Computed values

We ran DFT (PBEsol) on Zn₅Cu₄ [No. 139] and found that its minimum optical phonon frequency ω_min at the Γ point (imaginary modes negative) is 99.66 cm⁻¹.

We ran MACE-MPA-0 (machine-learned potential) on Y₃GaAl₂N₆ [No. 156] and found that its bulk modulus is 121 GPa.

We ran HLE17 on InAlB₂As₄ [No. 25] and found that its calculated band-gap energy is 0.40 eV.

When NiTe [R-3m] (+1% uniaxial strain along [1-100]) is calculated with rVV10, the calculated band-gap energy is 0.00 eV.

We ran SOGGA on chalcopyrite MgSiN₂ [No. 122] and found that its minimum optical phonon frequency ω_min at the Γ point (imaginary modes negative) is 288.7 cm⁻¹.

When Pt₃SSe₃Te₂ [No. 156] is calculated with rev-vdW-DF2, the stiffness matrix element C33 is 30.09 GPa, the stiffness matrix element C44 is 18.93 GPa and the isotropic Poisson ratio (VRH) is 0.262.

When Ga3AlB3N7 [R3m] (at 12 GPa) is calculated with HSE06 hybrid DFT, the calculated band-gap energy is 3.97 eV.

We ran DFT (PBEsol) on Co2Ga3 [P-3m1] and found that its bulk modulus is 157 GPa.

When NiGaAl [F-43m] is calculated with HSE06 hybrid DFT, the bulk modulus is 120 GPa.

When HfZrPtS₆ [No. 8] is calculated with HSE06 hybrid DFT (remark: doubtful: it includes the strain energy of another functional's geometry), the ΔHf is -1.26 eV per atom.

We ran M05-2X on LiCdInSe₃ [No. 8] ((001) in-plane biaxial strain of -1.2%) and found that its calculated direct band gap is 4.357 eV.

We ran rev-vdW-DF2 on RhSn2 [Fm-3m] (+2% biaxial strain in the (001) plane, other dimensions held) (remark: without LO-TO splitting) and found that its highest phonon wavenumber at q = 0 (without LO–TO splitting) is 128 cm⁻¹.

We ran HISS+SOC on SrCd₃O₄ [No. 221] (fixed SrCa₃O₄ cell) and found that its calculated direct band gap is 2.435 eV.

When Li₂Al [No. 63] (fixed Li₂Ga cell) is calculated with SevenNet-0 (machine-learned potential), the minimum optical phonon frequency ω_min at the Γ point (imaginary modes negative) is 97.31 cm⁻¹.

When TaAu [Cmcm] is calculated with PET-OMat-S (machine-learned potential), the bulk modulus is 187 GPa.

When InGa₃P₂Sb₂ [No. 115] (-3% biaxial strain parallel to (001), zero out-of-plane strain) is calculated with r2SCAN meta-GGA (remark: without LO-TO splitting), the highest phonon wavenumber at q = 0 (without LO–TO splitting) is 353 cm⁻¹.